Calculated properties

unsupported (100) nanosheet comprising 6 cationic layers of orthorhombic Pbcn-HfO2, indexed on a 4.9 × 5.7 × 5.2 Å cell, at -3% biaxial strain, bare; one-shot HSE06 on r2SCAN+rVV10 orbitals and geometries (remark: not checked against measurements; it may have no barrier to the lower form; only metastable; the k-mesh can miss a band edge); IP (surface with the higher vacuum level): 7.96 eV; IE (lower-E_vac face): 7.72 eV; E_vac − E_CBM at the surface with the higher vacuum level: 2.91 eV; electron affinity of the surface with the lower vacuum level: 2.67 eV
reaction Si2H6* → 2 SiH3* on Si-terminated CoSi2(111) precovered with 2.7 Me-amd per nm², 1.49 nm² cell, Me-amd: N,N'-dimethylacetamidinate; r2SCAN+rVV10//rev-vdW-DF2 (remark: the same calculation in rev-vdW-DF2 missed its lab check on clean surfaces' barriers; the layer has a lower arrangement that the search missed; the layer rearranges into a lower form than its reference; no saddle, and the path may rise further); proposed-path E_max relative to infinitely separated product adsorbates: 2.87 eV
adlayer of tmeda on Al-terminated NiAl(100), 1.0 nm² cell, tmeda: tetramethylethylenediamine; RPBE//rev-vdW-DF2 (remark: not checked against measurements); ΔE_ads per adsorbate (mean, 1.0 nm^-2, negative = exothermic): -0.17 eV; ΔE_ads per adsorbate (mean, 2.0 nm^-2, negative = exothermic): 0.29 eV; ΔE_ads per adsorbate (mean, 3.0 nm^-2, negative = exothermic): 0.36 eV
P in place of one Si atom 2.1 Å below the Sc-terminated ScSi(010) surface, axes c < a < b; r2SCAN+rVV10 on rescaled rev-vdW-DF2 geometries (remark: the same calculation in rev-vdW-DF2 missed its lab check on pure metals; run without spin, though it may be magnetic; reference state: run without spin, though it may be magnetic); solute segregation energy (zero at the corresponding site 5.4 Å deep, negative where this site is more stable): 0.03 eV
amorphous 1:3:2 indium-gallium-zinc oxide, H atom (of a hydroxyl; nearest O at 1.003 and 1.63 Å; its O has Ga at 1.95 Å (which has 4 O), Zn at 2.00 Å (5 O), Zn at 2.22 Å (4 O)) at interstitial H (charge +1; as a hydroxyl; nearest metals Ga at 2.3 Å, Zn at 2.4 Å, Zn at 2.5 Å, Zn at 2.7 Å and Ga at 2.9 Å); LAK on r2SCAN geometries (remark: such values missed their lab check, which had only other elements; a learned potential made the glass; includes a lasting rearrangement of the glass); ²H C_Q: 0.186 MHz; electric field gradient asymmetry parameter: 0.06
α-cristobalite SiO2(101) with 4.9 single silanols per nm², reaction O-WCl3(OH)* + H2O → O-WCl2(OH)2* + HCl (co-reactant's ligand exchange; following O-H* + WCl5 → O-WCl4* + HCl and then O-WCl4* + H2O → O-WCl3(OH)* + HCl; the grafted W is bonded to one O and one OH of the surface), 1.63 nm² cell; r2SCAN+rVV10; interatomic distance of the newly created W-O bond in the reaction product: 1.94 Å; interatomic distance of the newly created H-O bond in the reaction product: 0.97 Å
GeH4 adsorbed on fluorinated bixbyite Y2O3(111), with 3.1 bridging F per nm², coverage 0.52 per nm², intact; r2SCAN+rVV10; net atoms-in-molecules (Bader) charge on the adsorbate: 0.01 e; vacuum level shift upon adsorption: -0.18 eV
diamond cubic silicon, complex of interstitial oxygen and a substitutional gold atom, in its lowest form at each charge; r²SCAN; transition level ε(0/-) measured from the VBM: 0.55 eV; pressure coefficient of the energy separation from the VBM up to the (0/-1) level: -3 meV/GPa; pressure coefficient of EC − ε(0/-1): -15 meV/GPa
(2×1)-reconstructed Ge(100) with OH/H-capped dimers (one of each per dimer, every OH on the same side of the row) after OH→Cl exchange of 3.1 per nm², removal of one surface atom as GeCl(g), 1.28 nm² cell; HSE06//r2SCAN+rVV10 (remark: not checked against measurements; an upper bound); minimum removal energy over the sites sampled, any ligands coming from the surface: 4.83 eV
Cu_Ga near the a-Al2O3/a-InGaZnO4 interface, 1.9 Å into the amorphous InGaZnO4 from interface 1; HISS (remark: one site in one model; a metastable level in HSE06; includes a wider rearrangement of the stack; involves a charge at which the stack's own anions bond to each other; its depth differs with its charge); E(+2/+1) − EV, with EV of amorphous InGaZnO4: 1.58 eV
In-Ga-O in the amorphous phase (In:Ga at. ratio 1:5), In atom (bonded to 6 O; 3.95 Å from the defect) at an O vacancy holding one H (charge -1; as H on metal; the missing O was bonded to 1 In and 2 Ga; nearest metals Ga at 1.3 Å, Ga at 2.0 Å, In at 2.2 Å, Ga at 3.5 Å and Ga at 3.6 Å); r²SCAN (remark: not checked against measurements; a learned potential made the glass; metals trap two of the electrons, and in HSE06 such forms are almost never as stable as charge +1; without the cell's charged background, about 0.2 eV higher per unit of positive charge; with the core hole its sign may differ); In 1s BE shift (initial state only) vs. mean In BE of the defect-free film: -0.51 eV; In 1s binding energy shift in the initial-state approximation, relative to the same atom without the defect: -0.07 eV
clean (111) surface of copper, O atom (bonded to C; one of 3 alike) of intact adsorbed tricarbonyl(1,3-cyclohexadiene)ruthenium, coverage 1.14 per nm²; r2SCAN+rVV10 (remark: partly dissociated, with a bond stretched by over 18%; at best metastable, as a reacted form is lower); d(O–C): 1.17 Å; height along the surface normal, measured from the adsorbate-free slab's topmost heavy atom: 2.9 Å